Computed values

## Mg and W co-doped wurtzite GaN (25% and 8.33% of cation sites, respectively), zero pressure, one Ga32Mg12W4N48 SQS, single-domain state
DFT-r2SCAN results
remark: the same calculation in r2SCAN+rVV10 missed its lab check
piezoelectric strain coefficient d33: 4.7 pm/V
piezoelectric strain coefficient d31: -2.0 pm/V
piezoelectric strain coefficient d15: -3.0 pm/V
clamped-film piezoelectric coefficient d33,f along c: 3.43 pm/V

## layer-ordered wurtzite AlN with Sc on 50% of cation sites, all in every second (0001) cation layer, σ = 0, Al24Sc24N48 supercell, monodomain
DFT-r2SCAN results
remark: functionals disagree widely
piezoelectric strain coefficient d33: 18.1 pm/V
clamped-film piezoelectric coefficient d33,f along c: 8.89 pm/V

## Pca21-phase ZrO2 doped with 6.25% La and 6.25% Gd (cation-site basis) and containing 3.12% compensating O vacancies (O-site basis), zero stress, single Zr28La2Gd2O62 SQS, single domain, axis 1 ∥ long axis, axis 3 ∥ P (fluorite reference)
DFT-HSE06 results
remark: not checked against measurements; the polar phase is strongly distorted; uncertain, as one strain is very soft; functionals disagree widely
piezoelectric strain coefficient d33: 0.8 pm/V

## HfO2:Mn (Pca2₁, 3.12% cation-site substitution, 1.56% of O sites vacant for charge balance), zero stress, single Hf31MnO63 SQS, single domain, axis 1 ∥ long axis, axis 3 ∥ P (fluorite reference)
r2SCAN+rVV10 results
remark: not checked against measurements
piezoelectric strain coefficient d33: -1.8 pm/V
piezoelectric strain coefficient d31: -2.3 pm/V
piezoelectric strain coefficient d32: -2.1 pm/V
piezoelectric strain coefficient d15: -2.3 pm/V
piezoelectric strain coefficient d24: 6.6 pm/V
clamped-film piezoelectric coefficient d33,f along c: -3.17 pm/V

## wurtzite Ga0.75Sc0.25N with 8.33% Y on the cation sublattice, zero pressure, one Ga32Sc12Y4N48 SQS, single-domain state
DFT-r2SCAN results
remark: the same calculation in r2SCAN+rVV10 missed its lab check
piezoelectric strain coefficient d33: 13.6 pm/V
piezoelectric strain coefficient d31: -5.2 pm/V
piezoelectric strain coefficient d15: -3.6 pm/V
clamped-film piezoelectric coefficient d33,f along c: 8.19 pm/V

## polar o-phase of Hf0.5Zr0.5O2 (space group Pca2_1) doped with Nb at 12.5% of cation sites and charge-balanced by vacancies on 3.12% of cation sites, zero stress, single Zr14Hf13Nb4O64 SQS, single domain, axis 1 ∥ long axis, axis 3 ∥ P (fluorite reference)
DFT-r2SCAN results
remark: not checked against measurements
piezoelectric strain coefficient d33: -2.1 pm/V
piezoelectric strain coefficient d31: -9.7 pm/V
piezoelectric strain coefficient d32: -3.8 pm/V
piezoelectric strain coefficient d15: -5.8 pm/V
piezoelectric strain coefficient d24: 5.8 pm/V
clamped-film piezoelectric coefficient d33,f along c: -5.21 pm/V

## Zn and Hf co-doped wurtzite GaN (16.7% and 16.7% of cation sites, respectively), zero pressure, one Ga32Zn8Hf8N48 SQS, single-domain state
DFT (LDA) results
remark: the same calculation in r2SCAN+rVV10 missed its lab check
piezoelectric strain coefficient d33: 9.8 pm/V
piezoelectric strain coefficient d31: -3.9 pm/V
piezoelectric strain coefficient d15: -3.8 pm/V
clamped-film piezoelectric coefficient d33,f along c: 6.33 pm/V

## wurtzite AlN with Yb on 25% of the cation sites, stress-free, one quasi-random Al36Yb12N48 cell, single domain
DFT (LDA) results
remark: the same calculation in r2SCAN+rVV10 missed its lab check
piezoelectric strain coefficient d33: 15.3 pm/V
piezoelectric strain coefficient d31: -6.2 pm/V
piezoelectric strain coefficient d15: -4.0 pm/V
clamped-film piezoelectric coefficient d33,f along c: 8.81 pm/V

## ZrO2:Cd (Pca2₁, 6.25% cation-site substitution, 3.12% of O sites vacant for charge balance), zero stress, single Zr30Cd2O62 SQS, single domain, axis 1 ∥ long axis, axis 3 ∥ P (fluorite reference)
DFT-HSE06 results
remark: not checked against measurements
piezoelectric strain coefficient d33: -0.7 pm/V
piezoelectric strain coefficient d31: -3.0 pm/V
piezoelectric strain coefficient d32: -3.1 pm/V
piezoelectric strain coefficient d15: -3.0 pm/V
piezoelectric strain coefficient d24: 6.8 pm/V
clamped-film piezoelectric coefficient d33,f along c: -2.57 pm/V

## polar orthorhombic Hf0.5Zr0.5O2 (space group Pca2_1) with 6.25% of the cations replaced by La and 6.25% by P, zero stress, single Hf14Zr14La2P2O64 SQS, single domain, axis 1 ∥ long axis, axis 3 ∥ P (fluorite reference)
r2SCAN+rVV10 results
remark: not checked against measurements; the polar phase is strongly distorted; a more distorted form of the stress-free polar phase is lower; uncertain, as one strain is very soft; functionals disagree widely
piezoelectric strain coefficient d33: -0.4 pm/V

## polar orthorhombic (Pca21) Hf0.5Zr0.5O2 with Sc on 6.25% of the cation sites and W on 3.12% of the cation sites, stress-free, one quasi-random Zr15Hf14Sc2WO64 cell, single domain, axis 1 the long one and 3 along the polarization as counted from fluorite
r2SCAN+rVV10 results
remark: not checked against measurements
piezoelectric strain coefficient d33: -2.4 pm/V
piezoelectric strain coefficient d31: -3.7 pm/V
piezoelectric strain coefficient d32: -2.3 pm/V
piezoelectric strain coefficient d15: -3.3 pm/V
piezoelectric strain coefficient d24: 7.3 pm/V
clamped-film piezoelectric coefficient d33,f along c: -4.15 pm/V

## polar orthorhombic (Pca21) ZrO2 with Al on 6.25% of the cation sites, Ge on 3.12% of the cation sites and compensating vacancies on 1.56% of the O sites, stress-free, one quasi-random Zr29Al2GeO63 cell, single domain, axis 1 the long one and 3 along the polarization as counted from fluorite
DFT (LDA) results
remark: not checked against measurements; the polar phase is strongly distorted
piezoelectric strain coefficient d33: -3.0 pm/V
piezoelectric strain coefficient d31: -0.1 pm/V
piezoelectric strain coefficient d32: -6.4 pm/V
piezoelectric strain coefficient d15: -4.5 pm/V
piezoelectric strain coefficient d24: 16.6 pm/V
clamped-film piezoelectric coefficient d33,f along c: -5.33 pm/V

## Li and B co-doped wurtzite ZnO (8.33% and 8.33% of cation sites, respectively), zero pressure, one Zn40Li4B4O48 SQS, single-domain state
r2SCAN+rVV10 results
remark: this method missed its lab check
piezoelectric strain coefficient d33: 13.4 pm/V
piezoelectric strain coefficient d31: -6.0 pm/V
piezoelectric strain coefficient d15: -12.2 pm/V
clamped-film piezoelectric coefficient d33,f along c: 7.78 pm/V

## wurtzite AlN with Gd on 25% of the cation sites, stress-free, one quasi-random Al36Gd12N48 cell, single domain
DFT (LDA) results
remark: the same calculation in r2SCAN+rVV10 missed its lab check
piezoelectric strain coefficient d33: 12.4 pm/V
piezoelectric strain coefficient d31: -5.6 pm/V
piezoelectric strain coefficient d15: -6.1 pm/V
clamped-film piezoelectric coefficient d33,f along c: 7.28 pm/V

## wurtzite ZnO with Mg on 4.17% of the cation sites, stress-free, one quasi-random Zn46Mg2O48 cell, single domain
DFT-HSE06 results
remark: the same calculation in r2SCAN+rVV10 missed its lab check
piezoelectric strain coefficient d33: 10.1 pm/V
piezoelectric strain coefficient d31: -4.9 pm/V
piezoelectric strain coefficient d15: -10.1 pm/V
clamped-film piezoelectric coefficient d33,f along c: 5.44 pm/V

## wurtzite ZnO with 8.33% Sr on the cation sublattice, zero pressure, one Zn44Sr4O48 SQS, single-domain state
DFT-HSE06 results
remark: the same calculation in r2SCAN+rVV10 missed its lab check
piezoelectric strain coefficient d33: 12.7 pm/V
piezoelectric strain coefficient d31: -6.0 pm/V
piezoelectric strain coefficient d15: -10.7 pm/V
clamped-film piezoelectric coefficient d33,f along c: 6.42 pm/V

## wurtzite AlN with Ca on 16.7% of the cation sites and Sn on 16.7% of the cation sites, stress-free, one quasi-random Al32Ca8Sn8N48 cell, single domain
DFT-r2SCAN results
remark: the same calculation in r2SCAN+rVV10 missed its lab check
piezoelectric strain coefficient d33: 7.7 pm/V
piezoelectric strain coefficient d31: -3.5 pm/V
piezoelectric strain coefficient d15: -4.5 pm/V
clamped-film piezoelectric coefficient d33,f along c: 5.02 pm/V

## Mg and Ta co-doped wurtzite AlN (16.7% and 8.33% of cation sites, respectively), zero pressure, one Al36Mg8Ta4N48 SQS, single-domain state
DFT-PBEsol results
remark: the same calculation in r2SCAN+rVV10 missed its lab check
piezoelectric strain coefficient d33: 10.7 pm/V
piezoelectric strain coefficient d31: -4.0 pm/V
piezoelectric strain coefficient d15: -3.2 pm/V
clamped-film piezoelectric coefficient d33,f along c: 7.31 pm/V

## Hf0.5Zr0.5O2:Lu (Pca2₁, 18.8% cation-site substitution, 4.69% of O sites vacant for charge balance), zero stress, single Hf13Zr13Lu6O61 SQS, single domain, axis 1 ∥ long axis, axis 3 ∥ P (fluorite reference)
r2SCAN+rVV10 results
remark: not checked against measurements; the polar phase is strongly distorted
piezoelectric strain coefficient d33: -0.9 pm/V
piezoelectric strain coefficient d31: 1.3 pm/V
piezoelectric strain coefficient d32: -1.8 pm/V
piezoelectric strain coefficient d15: 3.3 pm/V
piezoelectric strain coefficient d24: 10.8 pm/V
clamped-film piezoelectric coefficient d33,f along c: -1.18 pm/V

## polar orthorhombic HfO2 (space group Pca2_1) with 6.25% of the cations replaced by Al and 6.25% by Nb, zero stress, single Hf28Al2Nb2O64 SQS, single domain, axis 1 ∥ long axis, axis 3 ∥ P (fluorite reference)
DFT-PBEsol results
remark: not checked against measurements
piezoelectric strain coefficient d33: -1.9 pm/V
piezoelectric strain coefficient d31: -5.7 pm/V
piezoelectric strain coefficient d32: -1.7 pm/V
piezoelectric strain coefficient d15: -5.0 pm/V
piezoelectric strain coefficient d24: 8.8 pm/V
clamped-film piezoelectric coefficient d33,f along c: -3.91 pm/V

## Na and Al co-doped wurtzite ZnO (4.17% and 4.17% of cation sites, respectively), zero pressure, one Zn44Na2Al2O48 SQS, single-domain state
r2SCAN+rVV10 results
remark: this method missed its lab check
piezoelectric strain coefficient d33: 12.7 pm/V
piezoelectric strain coefficient d31: -6.3 pm/V
piezoelectric strain coefficient d15: -13.9 pm/V
clamped-film piezoelectric coefficient d33,f along c: 6.10 pm/V

## Li and Sc co-doped wurtzite ZnO (25% and 25% of cation sites, respectively), zero pressure, one Zn24Li12Sc12O48 SQS, single-domain state
DFT-HSE06 results
remark: the same calculation in r2SCAN+rVV10 missed its lab check; uncertain, as one strain is very soft
piezoelectric strain coefficient d33: 85.2 pm/V
piezoelectric strain coefficient d31: -33.3 pm/V
piezoelectric strain coefficient d15: -4.2 pm/V

## orthorhombic Pca2₁ ZrO2 with Ce on 12.5% of cation sites, the dopants ordered in consecutive neighbouring cation planes perpendicular to the polar phase's b axis, σ = 0, Zr28Ce4O64 simulation cell, monodomain, direction 1 = longest axis, direction 3 = +P defined from the fluorite structure
DFT-HSE06 results
remark: not checked against measurements
piezoelectric strain coefficient d33: -2.3 pm/V
piezoelectric strain coefficient d31: -4.0 pm/V
piezoelectric strain coefficient d32: -2.0 pm/V
piezoelectric strain coefficient d15: -3.8 pm/V
piezoelectric strain coefficient d24: 8.3 pm/V
clamped-film piezoelectric coefficient d33,f along c: -4.03 pm/V

## HfO2:La (Pca2₁, 6.25% cation-site substitution, 1.56% of O sites vacant for charge balance), zero stress, single Hf30La2O63 SQS, single domain, axis 1 ∥ long axis, axis 3 ∥ P (fluorite reference)
DFT-r2SCAN results
remark: not checked against measurements
piezoelectric strain coefficient d33: -1.8 pm/V
piezoelectric strain coefficient d31: -4.3 pm/V
piezoelectric strain coefficient d32: -2.1 pm/V
piezoelectric strain coefficient d15: -5.0 pm/V
piezoelectric strain coefficient d24: 6.1 pm/V
clamped-film piezoelectric coefficient d33,f along c: -3.62 pm/V

## layer-ordered wurtzite ZnO with Mg on 25% of cation sites, all in every second (0001) cation layer, σ = 0, Zn36Mg12O48 supercell, monodomain
DFT-PBEsol results
remark: the same calculation in r2SCAN+rVV10 missed its lab check
piezoelectric strain coefficient d33: 13.6 pm/V
piezoelectric strain coefficient d31: -6.4 pm/V
piezoelectric strain coefficient d15: -12.3 pm/V
clamped-film piezoelectric coefficient d33,f along c: 6.83 pm/V

## Hf0.5Zr0.5O2:Cd (Pca2₁, 9.38% cation-site substitution, 4.69% of O sites vacant for charge balance), zero stress, single Zr15Hf14Cd3O61 SQS, single domain, axis 1 ∥ long axis, axis 3 ∥ P (fluorite reference)
DFT-r2SCAN results
remark: not checked against measurements; the polar phase is strongly distorted; a more distorted form of the stress-free polar phase is lower; functionals disagree widely
piezoelectric strain coefficient d33: -2.8 pm/V
clamped-film piezoelectric coefficient d33,f along c: -3.32 pm/V

## wurtzite AlN with Sb on 33.3% of the cation sites, stress-free, one quasi-random Al32Sb16N48 cell, single domain
DFT (LDA) results
remark: the same calculation in r2SCAN+rVV10 missed its lab check; the gap is narrow, which makes responses unsure; functionals disagree widely
piezoelectric strain coefficient d33: 5.4 pm/V
clamped-film piezoelectric coefficient d33,f along c: 4.97 pm/V

## wurtzite AlN with Be on 16.7% of the cation sites and Zr on 16.7% of the cation sites, stress-free, one quasi-random Al32Be8Zr8N48 cell, single domain
DFT-r2SCAN results
remark: the same calculation in r2SCAN+rVV10 missed its lab check
piezoelectric strain coefficient d33: 13.2 pm/V
piezoelectric strain coefficient d31: -4.9 pm/V
piezoelectric strain coefficient d15: -1.1 pm/V
clamped-film piezoelectric coefficient d33,f along c: 8.66 pm/V

## polar orthorhombic HfO2 (space group Pca2_1) with 9.38% of the cations replaced by Sc and 9.38% by P, zero stress, single Hf26Sc3P3O64 SQS, single domain, axis 1 ∥ long axis, axis 3 ∥ P (fluorite reference)
r2SCAN+rVV10 results
remark: not checked against measurements; functionals disagree widely
piezoelectric strain coefficient d33: 0.0 pm/V
clamped-film piezoelectric coefficient d33,f along c: -3.07 pm/V

## wurtzite Ga0.75Sc0.25N with Al on 50% of the cation sites, stress-free, one quasi-random Al24Sc12Ga12N48 cell, single domain
r2SCAN+rVV10 results
remark: this method missed its lab check
piezoelectric strain coefficient d33: 12.3 pm/V
piezoelectric strain coefficient d31: -4.7 pm/V
piezoelectric strain coefficient d15: -2.9 pm/V
clamped-film piezoelectric coefficient d33,f along c: 7.75 pm/V

## wurtzite GaN with Ge on 18.8% of the cation sites and compensating vacancies on 6.25% of the cation sites, stress-free, one quasi-random Ga36Ge9N48 cell, single domain
DFT-HSE06 results
remark: the same calculation in r2SCAN+rVV10 missed its lab check
piezoelectric strain coefficient d33: 2.8 pm/V
piezoelectric strain coefficient d31: -1.4 pm/V
piezoelectric strain coefficient d15: -3.1 pm/V
clamped-film piezoelectric coefficient d33,f along c: 2.14 pm/V

## wurtzite AlN with Lu on 16.7% of the cation sites, stress-free, one quasi-random Al40Lu8N48 cell, single domain
DFT-r2SCAN results
remark: the same calculation in r2SCAN+rVV10 missed its lab check
piezoelectric strain coefficient d33: 9.3 pm/V
piezoelectric strain coefficient d31: -3.8 pm/V
piezoelectric strain coefficient d15: -2.9 pm/V
clamped-film piezoelectric coefficient d33,f along c: 6.17 pm/V